Simulation summary

CuPt-ordered InGaSb2 in R3m, neutral Sb-on-Ga antisite, 28-atom cell by PBEsol => calculated HOMO-LUMO energy gap ΔE_HL 0.186 eV